First-principles data

Q: What does PBEsol give for Rb₃AlF₆ (I4/mmm)?
A: The cell volume per atom is 18.1 Å3/atom.

Task: estimate the HISS result for Ag₂Au₆InSb (C2).
Answer: calculated energy band gap 0.00 eV